Calculated properties

Task: estimate the ωB97M-V//ωB97X-D3(BJ) result for the gas-phase dissociation GeMe(OMe)⁻ → GeMe⁻ + OCH3 (remark: not checked against measurements).
Answer: reaction energy for dissociation at 0 K 3.43 eV

Q: What does ωB97M-V//ωB97X-D3(BJ) give for the gas-phase dissociation SiMeF⁻ → SiMe⁻ + F (remark: not checked against measurements)?
A: The reaction energy for dissociation at 0 K is 5.95 eV.

Task: estimate the ωB97M-V//ωB97X-D3(BJ) result for the gas-phase dissociation Mo(allyl)2⁺ → Mo(allyl)⁺ + allyl (remark: not checked against measurements).
Answer: reaction energy for dissociation at 0 K 2.92 eV

Q: What does ωB97M-V//ωB97X-D3(BJ) give for RhCl(CO)⁺ formation via neutral loss of CO from RhCl(CO)2⁺ in the gas phase (remark: not checked against measurements; unsure, as CCSD(T) disagrees)?
A: The reaction energy for dissociation at 0 K is 1.57 eV.

Task: estimate the ωB97M-V//ωB97X-D3(BJ) result for the dissociation of Sb(OH)2⁺ into Sb(OH) and OH⁺ in the gas phase (remark: not checked against measurements).
Answer: reaction energy for dissociation at 0 K 8.96 eV

Task: estimate the ωB97M-V//ωB97X-D3(BJ) result for the InCl(OSiH3)⁻ + Cl dissociation channel of isolated InCl2(OSiH3)⁻ (remark: not checked against measurements).
Answer: reaction energy for dissociation at 0 K 2.79 eV

Q: What does ωB97M-V//ωB97X-D3(BJ) give for the gas-phase dissociation HfF4(py)⁺ (in loosely held pieces) → HfF4⁺ + pyridine (py: pyridine) (remark: not checked against measurements)?
A: The reaction energy for dissociation at 0 K is 5.14 eV.

Q: What does ωB97M-V//ωB97X-D3(BJ) give for the gas-phase dissociation CuMe⁺ → Cu⁺ + CH3 (remark: not checked against measurements)?
A: The reaction energy for dissociation at 0 K is 1.56 eV.